At the GW (G0W0@PBEsol) level, hexagonal HfSiC2 in P63mc shows a calculated minimum direct band gap of 1.495 eV. According to LDA, a 2D sheet of AlPN2 (biaxial in-plane strain ε = +1.6%) has an electron effective mass of 0.29 m0. At the r2SCAN+D4 level, cinnabar-type mercuric telluride (remark: doubtful: it includes the strain energy of another functional's geometry) shows a total-energy difference E − E_P3121 of -0.13 meV atom⁻¹. According to GGA-PBEsol, rhombohedral ordered AlP0.5Sb0.375As0.125 in R3m ((0001) biaxial strain, ε = -1.5%) has an electron effective mass of 0.31 m0. At the GGA-PBEsol level, rhombohedral ordered Hg0.4Zn0.6S0.8Se0.2 in R3m shows a reciprocal of the direction-averaged inverse hole effective mass of 0.194 m0. At the r²SCAN level, TaNb2N3 in Immm (at 6 GPa) shows a unit-cell parameter a of 3.096 Å, a cell length b of 4.378 Å, a unit cell dimension c of 9.351 Å, a mass density of 10.71 g/cm3, an average nearest-neighbor distance of 2.164 Å and a min. Ta–1NN distance of 2.135 Å. According to GGA-PBEsol, monoclinic Y2Tl2S3O in Pm has an electron effective mass of 0.65 m0. According to r²SCAN, monoclinic ordered Al0.5In0.5N in Cm ((001) biaxial strain, ε = -0.75%) has an electron effective mass of 0.19 m0.